With r²SCAN with the gap of HSE06, with independent particles, we obtain for Ag1 Au3 P4 Si4 [P6₃mc] a film k at 248 nm of 2.90 and a thin-film refractive index (n) at λ = 248 nm of 3.23.
With r²SCAN with the gap of HSE06, with independent particles, we obtain for NaSiB3 [R-3m] a film k at 248 nm of 1.33 and a thin-film refractive index (n) at λ = 248 nm of 3.97.
With r²SCAN with the gap of HSE06, with independent particles, we obtain for F1 I1 Sn1 [P2₁] a film k at 248 nm of 1.81 and a thin-film refractive index (n) at λ = 248 nm of 2.92.
Calculations on Mg1 N3 Nb2 [P3̄1m] with r²SCAN, with independent particles yield a film k at 248 nm of 1.61 and a thin-film refractive index (n) at λ = 248 nm of 2.59.
With r²SCAN+U with the gap of HSE06, with independent particles, we obtain for O11 Ti3 V2 [C2] a film k at 248 nm of 1.36 and a thin-film refractive index (n) at λ = 248 nm of 2.92.
Calculations on Te3 V1 [Cmcm] with r²SCAN+rVV10, with independent particles yield a film k at 248 nm of 2.26 and a thin-film refractive index (n) at λ = 248 nm of 1.27.
Calculations on PtS [P42/mmc] with r²SCAN with the gap of HSE06, with independent particles yield a film k at 248 nm of 2.31 and a thin-film refractive index (n) at λ = 248 nm of 2.50.
Calculations on Li1 O6 Pb1 Re1 Sr1 [R3] with r²SCAN with the gap of HSE06, with independent particles yield a film k at 248 nm of 1.37 and a thin-film refractive index (n) at λ = 248 nm of 1.73.
Calculations on Bi1 O2 Tl1 [P2/c] with r²SCAN with the gap of HSE06, with independent particles yield a film k at 248 nm of 1.55 and a thin-film refractive index (n) at λ = 248 nm of 2.61.
With r²SCAN, with independent particles, we obtain for Al3 C5 Zr3 [P6₃/mmc] a film k at 248 nm of 1.53 and a thin-film refractive index (n) at λ = 248 nm of 2.82.
With r²SCAN with the gap of HSE06, with independent particles, we obtain for Ba4 Ga2 H2 Li2 P4 S2 Sr1 [Imm2] a film k at 248 nm of 1.78 and a thin-film refractive index (n) at λ = 248 nm of 2.75.
With r²SCAN+U with the gap of HSE06, with independent particles, we obtain for O8 Ti3 W1 [P2/m] a film k at 248 nm of 1.56 and a thin-film refractive index (n) at λ = 248 nm of 2.22.
Calculations on NaCl-type lanthanum monoxide with r²SCAN, with independent particles yield a film k at 248 nm of 0.23 and a thin-film refractive index (n) at λ = 248 nm of 1.54.
With r²SCAN, with independent particles, we obtain for ordered Hf₀.₅Ti₀.₅B₂ [P6/mmm] a film k at 248 nm of 1.80 and a thin-film refractive index (n) at λ = 248 nm of 2.34.
Calculations on Hg2 Mg1 Te3 [Imm2] with r²SCAN with the gap of HSE06, with independent particles yield a film k at 248 nm of 1.04 and a thin-film refractive index (n) at λ = 248 nm of 2.41.
Calculations on Li1 O6 Re1 Sr2 [I4/m] with r²SCAN with the gap of HSE06, with independent particles yield a film k at 248 nm of 1.51 and a thin-film refractive index (n) at λ = 248 nm of 2.22.
Calculations on Ag1 In1 Se1 Te1 [Cc] with r²SCAN+rVV10 with the gap of HSE06, with independent particles yield a film k at 248 nm of 1.61 and a thin-film refractive index (n) at λ = 248 nm of 2.75.
Calculations on β-cobalt aluminide with r²SCAN, with independent particles yield a film k at 248 nm of 1.44 and a thin-film refractive index (n) at λ = 248 nm of 3.18.
Calculations on La3 Ni1 P3 Rh2 [P6₃/mmc] with r²SCAN, with independent particles yield a film k at 248 nm of 1.69 and a thin-film refractive index (n) at λ = 248 nm of 2.27.
Calculations on K1 Nb1 S2 [P6₃/mmc] with r²SCAN with the gap of HSE06, with independent particles yield a film k at 248 nm of 1.43 and a thin-film refractive index (n) at λ = 248 nm of 3.05.
With r²SCAN+U with the gap of HSE06, with independent particles, we obtain for Cu3Co2AlO6 [P-3m1] a film k at 248 nm of 1.59 and a thin-film refractive index (n) at λ = 248 nm of 2.77.
Calculations on tetragonal beta-bismuth(III) oxide with r²SCAN with the gap of HSE06, with independent particles yield a film k at 248 nm of 1.16 and a thin-film refractive index (n) at λ = 248 nm of 3.05.
Calculations on Au1 Bi1 O2 [Pnma] with r²SCAN with the gap of HSE06, with independent particles yield a film k at 248 nm of 1.30 and a thin-film refractive index (n) at λ = 248 nm of 2.73.
Calculations on In1 O2 Sn1 [I4/mmm] with r²SCAN with the gap of HSE06, with independent particles yield a film k at 248 nm of 1.44 and a thin-film refractive index (n) at λ = 248 nm of 2.36.